Task: estimate the DFT (PBEsol) result for tetragonal MgAl2Se4 (space group I-42m) (remark: without LO-TO splitting).
Answer: maximum zone-center phonon frequency (no LO-TO splitting) 411 cm⁻¹